Calculated properties

formula; symmetry; case; functional; remark; mean density of states in a window of roughly ±0.2 eV centred on EF [states/eV per atom]
(001)-oriented YSc2Te4 surface; C2/m; 19.2 Å thick layer; HSE03; -; 0.440
Sr2Zn6Ga3; -; (10-10) film, thickness ≈ 13 Å, indices referred to the ordered cell; r2SCAN meta-GGA; -; 0.400
(110)-oriented Y3PdCu2 surface; P4/mmm; 9.7 Å thick layer; r2SCAN+rVV10; -; 0.809
(010)-oriented Mo2Si3Ge surface; Amm2; 4.6 Å thick layer; r2SCAN meta-GGA; -; 0.597
VIr3; Pm-3m; (311) surface, 6.9 Å film; DFT (PBEsol); -; 1.078
(11-20)-oriented BaIrNiZn surface; R3m; 6.4 Å thick layer; r2SCAN meta-GGA; doubtful: the cells may differ in a second way, such as a distortion that only some of them made, so their differences needn't come from the stated change; 0.644
(111)-oriented CuSn2 surface; Fm-3m; 11.1 Å thick layer; DFT-LDA; doubtful; 0.506
(11-20)-oriented Y2BiTe surface; R-3m; 4.4 Å thick layer; AM05; doubtful; 0.693
Sc2MoSi2; P4/mbm; (100) surface, 6.7 Å film; r2SCAN+SOC; -; 0.930
MgAu8Al2; C2/m; (100) surface, 13.8 Å film; DFT (PBEsol); doubtful; 0.243
potassium hexachlorotechnetate (K2TcCl6); -; (111) film, thickness ≈ 11 Å, Cs substituted for the outermost K; vdW-DF3-opt1; -; 1.279
HfPt2Au; -; (110) film, thickness ≈ 12 Å, Ag substituted for the outermost Au; HSE06 hybrid DFT; -; 0.282